Simulation summary

R3m phase of InGaZnO4 with aluminum impurities occupying 6.25% of the indium lattice sites (7.7×10²⁰ per cm³), crystal with Ga and Zn in separate layers, periodic array of neutral dopants, at the undoped r2SCAN lattice, no spin-orbit coupling | DFT (r2SCAN) (remark: not checked against measurements) | no. of free carriers per dopant (host conduction or valence band) 0.00
InAs (space group F-43m) doped with 5.6×10²⁰ cm⁻³ Bi occupying 3.12% of the As sublattice, periodic array of neutral dopants, at the undoped r2SCAN+rVV10 lattice, no spin-orbit coupling | DFT (r2SCAN) (remark: not checked against measurements) | no. of free carriers per dopant (host conduction or valence band) 0.00
InP (space group F-43m) doped with 3.1×10²⁰ cm⁻³ Bi occupying 1.56% of the P sublattice, periodic array of neutral dopants, at the undoped r2SCAN+rVV10 lattice, no spin-orbit coupling | DFT (r2SCAN) (remark: not checked against measurements) | no. of free carriers per dopant (host conduction or valence band) 0.00
heavily germanium-doped 3C-SiC (F-43m, doping concentration 1.5×10²¹ cm⁻³, 3.12% Si-site substitution), periodic array of neutral dopants, at the undoped r2SCAN lattice, no spin-orbit coupling | LAK on r2SCAN geometries (remark: not checked against measurements) | no. of free carriers per dopant (host conduction or valence band) 0.00
4H-SiC (P63mc) with Ge on 2.08% of the C sites (1.0×10²¹ cm⁻³), periodic array of neutral dopants, site beside 4 Si (quasi-cubic), at the undoped r2SCAN lattice, site symmetry 3m, no spin-orbit coupling | DFT (r2SCAN) (remark: not checked against measurements; another form is close in energy, and other methods may prefer it) | no. of free carriers per dopant (host conduction or valence band) 0.00
InGaZnO4 (R3m) with La on 25% of the In sites (3.1×10²¹ cm⁻³), crystal with Ga and Zn in separate layers, periodic array of neutral dopants, at the undoped r2SCAN lattice, no spin-orbit coupling | DFT (r2SCAN) (remark: not checked against measurements) | no. of free carriers per dopant (host conduction or valence band) 0.00
InGaZnO4 in the R3m structure with 11.1% Ca occupancy of the Zn positions (dopant density 1.4×10²¹ cm⁻³), crystal with Ga and Zn in separate layers, periodic array of neutral dopants, at the undoped r2SCAN lattice, no spin-orbit coupling | HSE06 on r2SCAN geometries (remark: not checked against measurements) | no. of free carriers per dopant (host conduction or valence band) 0.00 | calculated band gap of the pristine host 2.995 eV | calculated HOMO–LUMO gap of the doped supercell over the sampled k-points 3.145 eV
β-Ga2O3 (C2/m) with B on 8.33% of the Ga sites (3.2×10²¹ cm⁻³), periodic array of neutral dopants, site beside 4 O, at the undoped r2SCAN lattice, no spin-orbit coupling | HSE06 on r2SCAN geometries (remark: not checked against measurements) | no. of free carriers per dopant (host conduction or valence band) 0.00 | calculated band gap of the pristine host 4.151 eV
InAs (F-43m) with Tl on 6.25% of the In sites (1.1×10²¹ cm⁻³), periodic array of neutral dopants, at the undoped r2SCAN+rVV10 lattice, no spin-orbit coupling | HSE06 on r2SCAN geometries (remark: not checked against measurements) | no. of free carriers per dopant (host conduction or valence band) 0.00 | calculated band gap of the pristine host 0.377 eV | calculated HOMO–LUMO gap of the doped supercell over the sampled k-points 0.277 eV
GaAs (F-43m) with C on 1.56% of the Ga sites (3.4×10²⁰ cm⁻³), periodic array of neutral dopants, at the undoped r2SCAN lattice, no spin-orbit coupling | TASK on r2SCAN geometries (remark: not checked against measurements; one dopant per cell can't show mixed charge states) | no. of free carriers per dopant (host conduction or valence band) 0.00
Si3Ge (P-4m2) with a substitutional C concentration of 3.8×10²⁰/cm³ (3.12% of Ge lattice sites), ordered alloy, periodic array of neutral dopants, at the undoped r2SCAN lattice, no spin-orbit coupling | TASK on r2SCAN geometries (remark: not checked against measurements) | no. of free carriers per dopant (host conduction or valence band) 0.00
3C-SiC (F-43m) with Sn on 3.12% of the C sites (1.5×10²¹ cm⁻³), periodic array of neutral dopants, at the undoped r2SCAN lattice, no spin-orbit coupling | HSE06 on r2SCAN geometries (remark: not checked against measurements) | no. of free carriers per dopant (host conduction or valence band) 0.00 | calculated band gap of the pristine host 2.223 eV | calculated HOMO–LUMO gap of the doped supercell over the sampled k-points 0.833 eV
heavily doped β-Ga2O3 (C2/m) in which Sc occupies 1.67% of the Ga positions (N_Sc = 6.3×10²⁰ cm⁻³), periodic array of neutral dopants, site beside 6 O, at the undoped r2SCAN lattice, no spin-orbit coupling | LAK on r2SCAN geometries (remark: not checked against measurements) | no. of free carriers per dopant (host conduction or valence band) 0.00
4H polytype of SiC (P6₃mc) with tellurium substituted for 6.25% of its carbon atoms (3.0×10²¹ dopants per cm³), periodic array of neutral dopants, site beside 4 Si (hexagonal), at the undoped r2SCAN lattice, site symmetry 3m, no spin-orbit coupling | LAK on r2SCAN geometries (remark: not checked against measurements; another form is close in energy, and other methods may prefer it; one dopant per cell can't show mixed charge states) | no. of free carriers per dopant (host conduction or valence band) 0.00
InGaZnO4 in the R3m structure with 25% Mg occupancy of the Zn positions (dopant density 3.1×10²¹ cm⁻³), crystal with Ga and Zn in separate layers, periodic array of neutral dopants, at the undoped r2SCAN lattice, no spin-orbit coupling | TASK on r2SCAN geometries (remark: not checked against measurements) | no. of free carriers per dopant (host conduction or valence band) 0.00
1.56 at.% Ge-substituted Si (Fd-3m, impurity density 7.7×10²⁰ cm⁻³), periodic array of neutral dopants, at the undoped r2SCAN lattice, no spin-orbit coupling | LAK on r2SCAN geometries (remark: not checked against measurements) | no. of free carriers per dopant (host conduction or valence band) 0.00
1.85 at.% N-substituted Si (Fd-3m, impurity density 9.2×10²⁰ cm⁻³), periodic array of neutral dopants, at the undoped r2SCAN lattice, site symmetry 3m, no spin-orbit coupling | DFT (r2SCAN) (remark: not checked against measurements; another form is close in energy, and other methods may prefer it; one dopant per cell can't show mixed charge states) | no. of free carriers per dopant (host conduction or valence band) 0.00
InGaZnO4 (R3m) with Sb on 4% of the Ga sites (4.9×10²⁰ cm⁻³), crystal with Ga and Zn in separate layers, periodic array of neutral dopants, at the undoped r2SCAN lattice, no spin-orbit coupling | TASK on r2SCAN geometries (remark: not checked against measurements; one dopant per cell can't show mixed charge states) | no. of free carriers per dopant (host conduction or valence band) 0.00
SiGe (F-43m) with Pb on 3.12% of the Ge sites (7.3×10²⁰ cm⁻³), ordered alloy, periodic array of neutral dopants, at the undoped r2SCAN lattice, no spin-orbit coupling | TASK on r2SCAN geometries (remark: not checked against measurements) | no. of free carriers per dopant (host conduction or valence band) 0.00
Si3Ge (P-4m2) with a substitutional Sn concentration of 2.5×10²⁰/cm³ (0.694% of Si lattice sites), ordered alloy, periodic array of neutral dopants, site beside 2 Si and 2 Ge, at the undoped r2SCAN lattice, site symmetry mm2, no spin-orbit coupling | TASK on r2SCAN geometries (remark: not checked against measurements; another form is close in energy, and other methods may prefer it) | no. of free carriers per dopant (host conduction or valence band) 0.00
SiGe (F-43m) with C on 3.12% of the Si sites (7.3×10²⁰ cm⁻³), ordered alloy, periodic array of neutral dopants, at the undoped r2SCAN lattice, no spin-orbit coupling | HSE06 on r2SCAN geometries (remark: not checked against measurements) | no. of free carriers per dopant (host conduction or valence band) 0.00 | calculated band gap of the pristine host 1.091 eV
InP (space group F-43m) doped with 6.1×10²⁰ cm⁻³ Bi occupying 3.12% of the P sublattice, periodic array of neutral dopants, at the undoped r2SCAN+rVV10 lattice, no spin-orbit coupling | HSE06 on r2SCAN geometries (remark: not checked against measurements) | no. of free carriers per dopant (host conduction or valence band) 0.00 | calculated band gap of the pristine host 1.393 eV | calculated HOMO–LUMO gap of the doped supercell over the sampled k-points 1.281 eV
F-43m GaAs with [B_Ga] = 1.4×10²¹ cm⁻³ (6.25% of Ga sites), periodic array of neutral dopants, at the undoped r2SCAN lattice, no spin-orbit coupling | HSE06 on r2SCAN geometries (remark: not checked against measurements) | no. of free carriers per dopant (host conduction or valence band) 0.00 | calculated band gap of the pristine host 1.300 eV | calculated HOMO–LUMO gap of the doped supercell over the sampled k-points 1.147 eV
N-doped Si3Ge (P-4m2, 1.5×10²¹ cm⁻³, 4.17% of Si sites substituted), ordered alloy, periodic array of neutral dopants, site beside 4 Si, at the undoped r2SCAN lattice, site symmetry m, no spin-orbit coupling | TASK on r2SCAN geometries (remark: not checked against measurements; another form is close in energy, and other methods may prefer it; one dopant per cell can't show mixed charge states) | no. of free carriers per dopant (host conduction or valence band) 0.00